Calculated properties

Within SevenNet-l3i5 (machine-learned potential), Ba<sub>2</sub>BiTaO<sub>6</sub> in R-3 is found to have a mean atomic volume of 16.2 Å³/atom.